First-principles data

HSE12 run on CoSrGe2O6 (space group C2/c, #15), (001) surface, thickness t = 7.9 Å finished: net magnetic moment μ = 0.30 μ_B/atom
HSE06 run on Cu3Ni2Pt (space group P3m1, #156), (11-20) surface, thickness t = 6.5 Å finished: net magnetic moment μ = 0.36 μ_B/atom
r2SCAN run on Cu2Pd3Mg (space group P-3m1, #164) finished: volume per atom = 13.8 A^3/atom
HSE06 run on BiRh9P5 (space group P1, #1), near configuration finished: electronic density of states near the Fermi level (within about 0.4 eV) = 0.289 states/eV per atom
SevenNet-l3i5 (machine-learned potential) run on Cs2Ga2AsPO (space group Cm) finished: volume per atom = 27.4 A^3/atom
MACE-MPA-0 (machine-learned potential) run on Al5CuNi2 (space group R3m, #160) (remark: without LO-TO splitting) finished: top zone-centre optical mode = 322 1/cm
HISS run on ScNbO4 (space group C2/c), (010) surface, 10.5 Å film (remark: doubtful: the cells may differ in a second way, such as a distortion that only some of them made, so their differences needn't come from the stated change) finished: valence band maximum below the vacuum level = 8.25 eV
SevenNet-l3i5 (machine-learned potential) run on Ti2CSb (space group R-3m, #166) (remark: without LO-TO splitting) finished: top zone-centre optical mode = 545 1/cm
r2SCAN run on Ag2Pd6Pt (space group C2/m, #12), (100) surface, thickness t = 12.4 Å finished: electronic density of states near the Fermi level (within about 0.2 eV) = 1.377 states/eV per atom
r2SCAN+SOC run on RuTa8 (space group I4/mmm, #139), (110) surface, thickness t = 13.8 Å finished: electronic density of states near the Fermi level (within about 0.2 eV) = 0.960 states/eV per atom
r2SCAN+D3(BJ)+SOC run on Rh3W (space group Pmmn, #59), (001) surface, thickness t = 9.5 Å finished: electronic density of states near the Fermi level (within about 0.2 eV) = 1.032 states/eV per atom
MS1 run on CoPtO2 (space group R-3m, #166), point defect Te_Pt, 1 of 7 replaced (remark: doubtful: it includes the strain energy of another functional's geometry) finished: substitutional energy = 0.31 eV
HSE06 run on fluorite-type Sn2Pt, point defect Ru_Sn, 1 of 16 replaced (remark: doubtful) finished: substitutional energy = 1.97 eV
r2SCAN+rVV10 run on CrMnSb2O8 (space group Cmmm) (remark: not the ground state) finished: net magnetic moment μ = 0.58 μ_B/atom
r2SCAN+D3(BJ) run on Pt5S3Se6Te (space group P3m1, #156), neutral point defect S_i, simulation box of 45 atoms finished: electronic density of states near the Fermi level (within about 0.4 eV) = 0.219 states/eV per atom
MACE-MPA-0 (machine-learned potential) run on KBH4 (space group P42/nmc), (001) surface, 9.8 Å film finished: surface formation energy = 0.20 J m⁻²